| crystal | method | energy from the start [eV] |
|---|---|---|
| Si: silicon with 2 Al and 1 P added, and 4 Si removed, in charge state −2, structure 98c5f7 | PBEsol | -0.12 |